Calculated properties

* KCd(CO₃)F (P6̄c2), negative charge carriers (e⁻): r²SCAN + SOC Seebeck coefficient at 600 K (doping 1e+18 per cm³) -508 μV/K, Seebeck coefficient at 600 K (doping 1e+19 per cm³) -312 μV/K, Seebeck coefficient at 600 K (doping 1e+20 per cm³) -136 μV/K
* InAlSnF6 (Cm), holes: r²SCAN + SOC Seebeck coefficient at 900 K (doping 1e+18 per cm³) 824 μV/K, Seebeck coefficient at 900 K (doping 1e+19 per cm³) 626 μV/K, Seebeck coefficient at 900 K (doping 1e+20 per cm³) 427 μV/K, Seebeck coefficient at 900 K (doping 1e+21 per cm³) 225 μV/K
* AgZnGaS₃ (Cm): r2SCAN meta-GGA mean linear thermal expansion at 300 K 7.5 ppm/K, mean linear thermal expansion from 300 to 1000 K 8.3 ppm/K, fully quasi harmonic thermal expansion at 300 K 7.7 ppm/K, mean Gruneisen parameter at 300 K 0.87, thermal pressure at 300 K 1.6 MPa/K, zero point swelling 0.51 % of volume
* Sn₂Nb₂O₇ (C2/m): r2SCAN meta-GGA formation energy -2.27 eV per atom